First-principles data

compound & symmetry & theory & remark & electron effective mass m* [m_e] \\
\hline
orthorhombic Ca2 Sn1 Te3 & No. 71 & TASK & - & 0.13 \\
trigonal Ge1 I1 O6 Sc1 & No. 149 & MS1 & - & 0.69 \\
cubic Li1 Rh1 Sn1 Ti1 & No. 216 & TASK & - & 0.85 \\
monoclinic Br1 N3 Sr1 & No. 11 & BEEF-vdW & - & 1.34 \\
trigonal Ba1 F6 K1 La1 & No. 143 & PBEsol+D3(BJ) & doubtful & 4.79 \\
monoclinic Ba1 Ca1 O4 Pd1 & No. 10 & DFT-r2SCAN & - & 1.88 \\
tetragonal Ca1 Cu2 Si1 Te4 & No. 121 & r2SCAN+D4 & - & 0.56 \\
Ba2Te2SeS & P1 & mBEEF & doubtful: the k-mesh, or the interpolation on it, may be too coarse & 0.03 \\
trigonal Ca2 Mg1 Te3 & No. 164 & DFT (LDA) & - & 0.35 \\
Ba2MgSeO6 & Fm-3m & DFT-PBEsol & - & 0.29 \\
rhombohedral Bi1 Lu2 O6 P1 & No. 160 & DFT-r2SCAN & - & 0.93 \\
trigonal Mg1 Te6 Zn5 & No. 156 & DFT-PBEsol & - & 0.09 \\
monoclinic Al2 O7 Si2 & No. 12 & mBJ & - & 0.47 \\
monoclinic S4 Sc2 Sn1 & No. 12 & HISS & - & 0.39 \\
triclinic Br4 Cl2 Li2 Re1 & No. 2 & rVV10 & not the ground state; doubtful & 1.87 \\
tetragonal Cl5 Cs2 Mo1 & No. 123 & HISS & not the ground state; doubtful & 0.48 \\